Relaxed structures from a DFT study of one impact of a neutral 25 eV Ne atom on bare Si(100), with buckled dimers (p(2×2)); incident along the normal, on a line that passes 1.79 Å from Si at the top and 0.84 Å from Si 1.4 Å below the top

They can include metastable forms, forms that only their symmetry keeps from distorting, and reference structures, such as a clean host or a free molecule. Many lattices were held, and may come from another functional. Learned potentials proposed many of the starting structures, and made any amorphous part.

A slab after an impact (32 H and 144 Si atoms), relaxed in r2SCAN with the first 64 atoms held:
176
Lattice="10.8715 10.8715 0 -10.8715 10.8715 0 0 0 25.9" pbc="T T F"
H -1.903 3.509 2
H 3.515 3.532 2.007
H -0.791 4.62 2
H 4.622 4.638 2.007
H -4.622 6.233 2.007
H 0.791 6.251 2
H -3.515 7.339 2.007
H 1.903 7.362 2
H -7.338 8.945 2
H 3.533 8.945 2
H -1.92 8.968 2.007
H 8.951 8.968 2.007
H -6.227 10.056 2
H -0.814 10.074 2.007
H 4.644 10.056 2
H 10.057 10.074 2.007
H -10.057 11.669 2.007
H -4.644 11.687 2
H 0.814 11.669 2.007
H 6.227 11.687 2
H -8.951 12.775 2.007
H -3.533 12.798 2
H 1.92 12.775 2.007
H 7.338 12.798 2
H -1.903 14.381 2
H 3.515 14.404 2.007
H -0.791 15.492 2
H 4.621 15.51 2.007
H -4.622 17.105 2.007
H 0.791 17.123 2
H -3.515 18.211 2.007
H 1.903 18.234 2
Si 0 0 2.928
Si -2.718 2.718 2.928
Si 2.718 2.718 2.928
Si -5.436 5.436 2.928
Si 0 5.436 2.928
Si 5.436 5.436 2.928
Si -8.154 8.154 2.928
Si -2.718 8.154 2.928
Si 2.718 8.154 2.928
Si 8.154 8.154 2.928
Si -5.436 10.872 2.928
Si 0 10.872 2.928
Si 5.436 10.872 2.928
Si -2.718 13.589 2.928
Si 2.718 13.589 2.928
Si 0 16.307 2.928
Si -1.359 1.359 4.287
Si -4.077 4.077 4.287
Si 1.359 4.077 4.287
Si -6.795 6.795 4.287
Si -1.359 6.795 4.287
Si 4.077 6.795 4.287
Si -9.513 9.513 4.287
Si -4.077 9.513 4.287
Si 1.359 9.513 4.287
Si 6.795 9.513 4.287
Si -6.795 12.231 4.287
Si -1.359 12.231 4.287
Si 4.077 12.231 4.287
Si -4.077 14.948 4.287
Si 1.359 14.948 4.287
Si -1.359 17.666 4.287
Si -2.719 5.436 5.623
Si 0 8.152 5.622
Si -8.155 10.874 5.624
Si 2.716 10.872 5.622
Si -5.433 13.588 5.622
Si 5.436 13.588 5.621
Si -2.72 16.31 5.623
Si 0.002 19.024 5.622
Si -0.002 2.721 5.659
Si 2.72 5.434 5.659
Si -5.438 8.155 5.66
Si 5.434 8.155 5.659
Si -2.716 10.869 5.66
Si 8.156 10.869 5.658
Si -0.003 13.592 5.659
Si 2.719 16.305 5.658
Si -1.381 4.098 6.997
Si -4.061 6.77 6.996
Si 1.338 6.813 6.993
Si -6.814 9.538 6.996
Si -1.343 9.486 6.996
Si 4.054 9.534 6.995
Si -9.49 12.215 6.996
Si 1.373 12.205 6.993
Si 6.773 12.248 6.992
Si -4.093 12.253 6.995
Si -6.767 14.93 6.994
Si 4.094 14.923 6.994
Si -1.378 14.975 6.996
Si -4.056 17.65 6.995
Si 1.341 17.687 6.993
Si -1.332 20.366 6.994
Si -0.051 5.488 8.348
Si -8.171 8.173 8.346
Si 2.697 8.171 8.347
Si -10.815 10.821 8.35
Si 0.047 10.814 8.349
Si -5.482 10.928 8.349
Si 5.382 10.924 8.349
Si -8.128 13.575 8.346
Si -2.734 13.611 8.347
Si 2.731 13.566 8.346
Si 8.131 13.606 8.346
Si 5.483 16.249 8.35
Si -5.379 16.258 8.35
Si -0.05 16.364 8.35
Si -2.694 19.01 8.345
Si -2.705 8.129 8.35
Si -1.338 1.338 9.587
Si 1.347 4.103 9.586
Si 4.098 6.775 9.587
Si -4.108 9.522 9.589
Si 6.781 9.538 9.585
Si -1.346 12.202 9.588
Si 1.329 14.961 9.587
Si 4.089 17.64 9.588
Si -1.385 6.812 9.814
Si -9.483 9.495 9.816
Si 1.374 9.483 9.816
Si 4.047 12.247 9.817
Si -6.808 12.26 9.815
Si -4.047 14.932 9.816
Si 6.809 14.918 9.815
Si -1.375 17.697 9.815
Si 0.006 2.72 10.901
Si 2.723 5.439 10.919
Si -5.447 8.147 10.914
Si 5.44 8.156 10.9
Si -2.726 10.86 10.907
Si 8.157 10.873 10.92
Si -0.01 13.583 10.912
Si 2.71 16.3 10.907
Si -2.726 5.43 11.212
Si -0.006 8.147 11.222
Si -8.144 10.879 11.215
Si 2.71 10.865 11.217
Si -5.428 13.598 11.22
Si 5.429 13.582 11.221
Si -2.709 16.314 11.217
Si 0.004 19.033 11.22
Si 1.214 1.379 12.439
Si -1.217 4.055 12.427
Si -4.23 6.81 12.449
Si 6.649 6.816 12.437
Si 4.222 9.489 12.435
Si -4.06 12.08 12.443
Si 4.071 15.109 12.448
Si 1.37 17.514 12.443
Si 4.09 4.244 12.459
Si 1.349 6.626 12.461
Si -6.63 9.523 12.454
Si -1.36 9.674 12.454
Si 9.524 9.679 12.465
Si 6.78 12.06 12.462
Si 1.201 12.237 12.452
Si -1.196 14.954 12.456
Si 2.031 3.43 13.175
Si 3.41 7.435 13.179
Si -7.448 7.468 13.176
Si -3.416 8.868 13.183
Si 7.461 8.87 13.18
Si -2.003 12.895 13.18
Si 8.846 12.868 13.175
Si 2.015 14.295 13.178
Si -0.435 0.47 13.89
Si 0.437 4.958 13.878
Si -5.893 5.9 13.878
Si 4.999 5.905 13.885
Si -4.973 10.431 13.889
Si 5.868 10.399 13.888
Si -0.45 11.328 13.894
Si 0.463 15.862 13.887
